the Zr-Al compound Zr5Al3 (No. 140) was studied in RPBE//rev-vdW-DF2 (remark: only collinear orders in a small cell were searched), where its net moment m per formula unit equals 1.72 μB and its maximum local magnetic moment equals 0.36 μB.
Within ωB97M-V//ωB97X-D3(BJ), the gas-phase dissociative electron attachment e⁻ + Si(O)MeF → SiOF + CH3⁻ (remark: not checked against measurements) is found to have a thermodynamic energy threshold E_thr at 0 K of 3.76 eV.
Within r²SCAN (VASP), P_Sb at the (110) APB in gallium(III) antimonide (No. 216) (charge 0) is found to have a relaxation volume at a bulk-like site far from the fault plane of -19.4 Å^3.
Within DD-PBE0 on HSE06 geometries, an Al dopant on a Hf site in hafnium zirconate (No. 7) (polar orthorhombic phase, Hf and Zr in alternate (001) planes, charge 0, spin 1/2, about C1 symmetry, nucleus: Zr with 7 O at 2.01 to 2.40 Å, 2.4 Å from the atom with the most spin) (remark: a lower, rearranged state exists; the isotropic part lacks core polarization) is found to have a b(⁹¹Zr) (axial hf coupling, A∥ = a + 2b) of -0.38 MHz.
A Ta dopant on a Co site in cobalt monosilicide (No. 198) was studied in RPBE (remark: it's magnetic in only some functionals), where its local magnetic moment of the Ta defect atom, positive when parallel to the cell's total moment equals 0.00 μB.
Within rev-vdW-DF2, loss of one H atom from adsorbed CH2NH to the surface, forming CHNH* and H*, on Al-terminated RuAl(100) (remark: not checked against measurements) is found to have a Δ_rE for separately adsorbed species of 0.28 eV.
Within r2SCAN meta-GGA, an H that isn't a hydroxyl's at interstitial H (charge 0; with a neutral H atom or a hole on O) in In-Zn-O in the amorphous phase (In:Zn at. ratio 1:2) (remark: a learned potential made the glass; such forms are almost never the stable ones; some sites aren't minima in HSE06; most sites ionize in HSE06) is found to have an average isotropic ¹H HFCC for 12 sites of 666 MHz, an isotropic part of the hydrogen-1 hyperfine tensor (lowest of 12 sites) of 311 MHz, a maximum isotropic ¹H hyperfine coupling constant over 12 sites of 1184 MHz, a variability (1 SD) of the Fermi contact term of the ¹H hyperfine interaction across 12 sites of 210 MHz, an isotropic ¹H hyperfine coupling (mean over the 4 sites where it's bonded to 1 In and 1 Zn) of 676 MHz and an isotropic ¹H hyperfine coupling (mean over the 4 sites where it's bonded to 2 Zn) of 500 MHz.
the gas-phase reaction SiCl(CH3)3 + Si(NH2)3 → Si(CH3)3 + SiCl(NH2)3 (second reactant: a molecular model of a K centre, which is a threefold Si with an unpaired electron; surface modeled: silicon nitride) was studied in ωB97X-D3(BJ), where its entropy of activation at 298 K and 1 bar (doublet pathway, from separated reactants) equals -181.0 J/(mol K) and its ZPE contribution to ΔH‡ relative to the separated reactants on the doublet surface equals 7.4 kJ mol⁻¹.
Within optB88-vdW//r²SCAN+rVV10, the reaction Hf(NMe2)4 → C8H23HfN4* + H* (by C-H scission; Hf(NMe2)4 = tetrakis(dimethylamido)hafnium) at a full inhibitor layer of acetylacetone (enol) (bound by Hacac → C5H7O2* + ½ H2; 3.3 per nm²), less one molecule per cell, on bare Mo(110) (1.54 nm² cell) (remark: not checked against measurements; from a constrained structure, not a true saddle) is found to have a TS energy relative to separated reactants of -0.02 eV, a transition-state energy relative to the adsorbed state of 0.97 eV and a shift of the transition-state energy by the inhibitor, inhibited less uninhibited surface, each at its best site of 2.76 eV.
Within r²SCAN ΔSCF on r²SCAN+rVV10 geometries, a surface Al atom (bonded to 6 Ni and 2 Al, and to N of the adsorbate; 0.2 Å above the adsorbate-free surface's top heavy atom) beside intact adsorbed N2H4 on clean NiAl(110) (coverage 1.08 per nm²) (remark: its lab check passed, but had no case like this) is found to have a ΔBE(Al 2p3/2) vs. the substrate peak of 0.25 eV, an initial-state component of the Al 2p3/2 binding energy shift with respect to the substrate line of 0.33 eV and an Al 2p3/2 core-level shift from the substrate line (final-state part only) of -0.08 eV.
interstitial Cl in amorphous InGaZnO4 (at a site where it rests at charge -1 as a chloride ion, with Cl bonded to Zn at 2.35 Å, In at 2.49 Å, Fermi level at the conduction band minimum, against ½Cl2) was studied in r2SCAN meta-GGA (remark: a learned potential made the glass; not checked against measurements; one site in one model), where its formation energy of the defect in the -1 charge state equals -1.13 eV.
Within rev-vdW-DF2//r²SCAN+rVV10, MoOCl4 adsorbed on a full inhibitor layer of aniline (bound by aniline → C6H6N* + ½ H2; 4.5 per nm²), less one molecule per cell, on clean TiN(100) (1.78 nm² cell) (remark: not checked against measurements) is found to have a molecular E_ads, negative for exothermic adsorption of -3.58 eV.
S on O's site next to a vacancy of O in monoclinic ZrO2 (P21/c) (in the lowest form on its migration path) was studied in HSE06 hybrid DFT (remark: a rival form or path lies close; not checked against measurements), where its ΔV_rel (q = +2, E_F = E_V) equals 8.5 Å^3 and its relaxation volume in charge state +2 with the Fermi level at the conduction band minimum equals 7.3 Å^3.
Within HSE06 hybrid DFT, Cd on Hf's site in monoclinic HfO2 (P21/c) (net spin 0 μB at charge 0 and 1 μB at charge -1) (remark: a lower electronic state was found; one charge is never the lowest (negative U); one vibration describes it poorly; the host also self-traps holes; from an extrapolated curve; such barriers missed their lab check, and real ones can be far lower) is found to have a Marcus barrier height for hole trapping at the defect with charge -1 of 0.24 eV.
wurtzite GaN co-doped with Ca (8.33% of cation sites) and Ge (8.33% of cation sites) (stress-free, one quasi-random Ga40Ca4Ge4N48 cell) was studied in r²SCAN+rVV10, where its density equals 5.767 g/cc, its effective polar phonon frequency perpendicular to the c axis equals 530 cm-1 and its ω_eff,∥ of the polar phonons (∥ c) equals 508 cm-1.
Within a collision-limit estimate on PBE0-D3(BJ), the gas-phase reaction TaCl → Ta + Cl (remark: not checked against measurements; spin-orbit coupling is treated only roughly; a ground state's spin is unsure) is found to have a log10 of the upper limit to the high-pressure-limit rate constant (s⁻¹) at 200 °C of -30.8, a log10 of the upper limit to the high-pressure-limit rate constant (s⁻¹) at 300 °C of -22.9 and a log10 of the upper limit to the high-pressure-limit rate constant (s⁻¹) at 400 °C of -17.3.
Within binary-encounter-Bethe (BEB) theory on Hartree-Fock orbitals with an ωB97M-V threshold, gaseous Pt(CO)2(PF3) (name: dicarbonyl(trifluorophosphine)platinum) (remark: not checked against measurements; Hartree-Fock's electronic state may differ from DFT's) is found to have a maximum total electron ionization cross section σ_max of 15.3 Å² and an incident electron energy at maximum ionization cross section of 98 eV.
rutile TiO2 with 2 Al for Ti and 1 O vacancy in 8 formula units (lowest arrangement found, (110) film strained 50% of the way to the lattice of IrO2, space group Cm, the ideal rutile cell's axes a ≤ b, single domain at 0 K and fixed strain) was studied in DFT-LDA (remark: the same calculation in r2SCAN+rVV10 missed its lab check; undoped rutile TiO2 comes out much too soft), where its smallest principal static dielectric constant ε_s,min equals 33.0, its median eigenvalue of the static permittivity tensor ε_s equals 33.4 and its maximum principal static relative permittivity equals 97.7.
Within HSE06 on r²SCAN geometries, an O atom (bonded to 1 In and 2 Ga; 2.71 Å from the defect) at interstitial H (charge -1; as H on metal; nearest metals Ga at 1.6 Å, Zn at 2.5 Å, Ga at 2.7 Å, In at 2.9 Å and In at 3.3 Å) in amorphous In-Ga-Zn oxide (In:Ga:Zn = 1:4:1) (remark: such values missed their lab check; a learned potential made the glass; usually not the lowest form at this charge) is found to have a ¹⁷O QCC (C_Q) of 6.07 MHz.
ZB GaN:Be,O (8.33% of cations replaced by Be, 8.33% of anions by O) (stress-free, one quasi-random Ga44Be4N44O4 cell) was studied in r²SCAN+rVV10, where its mean Ga charge state from Bader partitioning, positive for electron loss equals 1.66 e, its mean Be charge state from Bader partitioning, positive for electron loss equals 1.74 e, its mean N charge state from Bader partitioning, positive for electron loss equals -1.69 e and its mean O charge state from Bader partitioning, positive for electron loss equals -1.44 e.
Within rev-vdW-DF2, an ordered monolayer of the amine C4H11N (R-NH2 → RNH2*, R = butyl) on unmodified ruthenium (0001) (4.54 molecules per nm², 2 per cell) (remark: this kind of calculation missed its lab check; such tilts were far too large) is found to have a tail tilt ⟨θ⟩ from the surface normal of 15 °.
amorphous Al2O3 with one added Y atom (Fermi level at mid-gap) was studied in r²SCAN+rVV10 on r²SCAN geometries (remark: not checked against measurements; a learned potential made the glass), where its energetically favored charge state equals 3 e.
wurtzite Ga0.75Sc0.25N with Gd on 4.17% of the cation sites (stress-free, one quasi-random Ga34Sc12Gd2N48 cell) was studied in r2SCAN meta-GGA (remark: not checked against measurements), where its longitudinal sound velocity v_33^D equals 7.02 km s⁻¹.
gaseous CH2I (name: iodomethyl radical) was studied in CCSD(T)//ωB97X-D3(BJ), where its IE_ad equals 8.26 eV.
The reaction N-H* + Si3H8 → N-SiH2(SiH3)* + SiH4 on amorphous Si2N2O functionalized with NH2 at 1.7/nm², OH at 3.4/nm² and NH at 3.4/nm² (1.18 nm² cell) was studied in HSE06-D3(BJ)//r²SCAN+rVV10 (remark: not checked against measurements; its edge-sharing tetrahedra may be unusually reactive; one patch of a glass that a learned potential made; the slab has a lower form), where its ΔE_rxn (separated reactants → adsorbed products) equals -0.80 eV, its reaction energy from the separated reactants to the separated products equals -0.46 eV and its by-product desorption energy equals 0.33 eV.
the net ALD reaction MoBr4(g) + 8 SiH2I2(g) → MoSi2(s) + 8 H2(g) + 2 SiBr2(g) + 4 SiI4(g) was studied in CCSD(T) with measured sublimation enthalpies and rev-vdW-DF2's formation energy of the solid, where its ΔH(298 K) of reaction equals -2.06 eV.
A silicon–oxygen divacancy in alpha-quartz silicon(IV) oxide (charge +1, spin 1/2, about C1 symmetry, nucleus: O with 2 Si at 1.71 to 1.72 Å, part of the defect, 2.93 Å from the atom with the most spin) was studied in r²SCAN on HSE06 geometries (remark: this charge is never the stable one), where its ¹⁷O nuclear quadrupole coupling e²Qq/h equals -7.75 MHz and its ∫(ρ↑ − ρ↓) dV over the atom's Voronoi cell equals 0.010 electrons.
a single gas-phase pair of neutral Mg and Ga atoms (lowest electronic state found, head-on collision, by centre-of-mass energy) was studied in scalar-relativistic ωB97M-V (remark: not checked against measurements), where its distance of closest approach at 1 eV equals 2.146 Å, its distance of closest approach at 3 eV equals 1.889 Å, its distance of closest approach at 10 eV equals 1.512 Å, its distance of closest approach at 30 eV equals 1.179 Å, its distance of closest approach at 100 eV equals 0.892 Å and its distance of closest approach at 300 eV equals 0.675 Å.
Within RPBE//r²SCAN+rVV10, the etch step (*Ge)2GeCl2 + HCl(g) → (*Ge)GeCl3 + *GeH (HCl breaking the Ge-Ge back bond; once the site has reacted with 1 HCl) on Ge(111) with every top Ge atom bearing a single Cl (1.25 nm² cell) (remark: r2SCAN+rVV10 missed its lab check on barriers; a barrierless path may exist; a higher saddle may lie on the way; includes the strain of a crowded layer; other bonds change too; the saddle covers only a later part of the step) is found to have an intrinsic barrier from the adsorbed state of 0.93 eV, a TS energy relative to separated reactants of 0.97 eV and an overall barrier (largest rise from any state to a later one) of 0.97 eV.
the H-transfer step from adsorbed CH2NH2 to the Co(0001) surface, CH2NH2* → CH2NH* + H* was studied in optB88-vdW//rev-vdW-DF2 (remark: the same calculation in rev-vdW-DF2 missed its lab check), where its activation energy (E_a) relative to the adsorbed reactant state equals 1.10 eV.
the gas-phase dissociative ionization e⁻ + RhCp(CO)(py) → RhCp(CO) + pyridine⁺ + 2 e⁻ (py: pyridine) was studied in ωB97M-V//ωB97X-D3(BJ) (remark: not checked against measurements; a ground state's spin is unsure), where its thermodynamic energy threshold E_thr at 0 K equals 10.56 eV.
adsorbed SiH3SiH2SiH2 on the Si-terminated (111) surface of CoSi2 at a preadsorbed Si coverage of 16.1 atoms nm⁻² (1.12 nm² cell) was studied in optB88-vdW//rev-vdW-DF2 (remark: the same calculation in rev-vdW-DF2 missed its lab check on clean surfaces), where its formation energy referenced to gas-phase SiH4 and H2 equals -0.90 eV.